Simulation summary

Within PBEsol, a Cs2RuO2Cl4(100) slab [I4/mmm] (t_film = 3.6 Å) is found to have an electron affinity of 4.76 eV. Within PBEsol, a BiGaO3(100) slab [Pnma] (t_film = 8.4 Å) is found to have an electron affinity of 3.42 eV. Within vdW-DF3-opt2, a SrCaMgAsSb(110) slab [Cmc2_1] (t_film = 8.7 Å) is found to have an electron affinity of 2.72 eV. Within LDA, a sheet of HfTiS4 [C2/m] (4 ML) is found to have an electron affinity of 5.95 eV. A neutral Se-on-Te antisite (Se_Te) in a sheet of CuBiSeTe (32-atom supercell) was studied in vdW-DF3-opt2, where its electron affinity equals 5.03 eV. Within LDA, an orthorhombic KCNS(010) slab (t_film = 6.6 Å) is found to have an electron affinity of 2.14 eV. The (100) surface of Y2MnAsO8 [I-4m2] (3.5 Å film) was studied in optPBE-vdW, where its electron affinity equals 4.65 eV. Within revTPSS, a CsRbY2Se4(11-20) slab [P-6m2] (t_film = 10.4 Å) is found to have an electron affinity of 2.13 eV. Within r²SCAN, the (110) surface plane of holmium vanadate (HoVO4) [I4_1/amd] (t_film = 5.0 Å) is found to have an electron affinity of 5.08 eV. Within r2SCAN+SOC, a CdHg4ZnS6(010) slab [Cm] (t_film = 18.4 Å) is found to have an electron affinity of 5.09 eV. Within HISS, an AcOH(10-10) slab [R-3m] (t_film = 7.2 Å) is found to have an electron affinity of 1.58 eV. Within optB88-vdW, a BaLaNO(100) slab [Pca2_1] (t_film = 11.1 Å) is found to have an electron affinity of 0.69 eV. Within LDA, a KBiSSe(11-20) slab [R3m] (t_film = 8.3 Å) is found to have an electron affinity of 2.81 eV. Within SOGGA, the (010) surface plane of diantimony triselenide (Sb2Se3) [P2_1/m] (t_film = 8.0 Å) is found to have an electron affinity of 3.89 eV. Experimentally, Sb2Se3 (Pnma) has an electron affinity of 4.15 eV. Within HISS, the (001) surface of CaCoF4 [I41/a] (10.9 Å film) is found to have an electron affinity of 1.98 eV. a NiGeO3(11-20) slab [R-3] (t_film = 4.9 Å) was studied in PBEsol, where its electron affinity equals 5.96 eV. The (001) surface of Ag2SeO4 [Fddd] (12.5 Å film) was studied in PBEsol, where its electron affinity equals 5.76 eV. Within HSE06+D3, a sheet of IrPS3Se [C2/m] (2 layers) is found to have an electron affinity of 3.86 eV. Within WC, an Al5P3As2(010) slab [Cm] (t_film = 7.8 Å) is found to have an electron affinity of 4.23 eV. Within r²SCAN, a ZnIn2SnSb4(100) slab [I-42m] (t_film = 16.0 Å) is found to have an electron affinity of 4.59 eV. Within r²SCAN, an AcTlSe2(11-20) slab [R-3m] (t_film = 9.0 Å) is found to have an electron affinity of 2.18 eV. A sheet of ScSiSe3 [R-3] (2 layers) was studied in HSE06+D3(BJ), where its electron affinity equals 4.62 eV. Within LDA, a Rb2YScS4(11-20) slab [P-3m1] (t_film = 9.8 Å) is found to have an electron affinity of 2.67 eV. Within HSE06, the (001) surface of NaHF2 [Pnnm] (10.3 Å film) is found to have an electron affinity of 1.08 eV.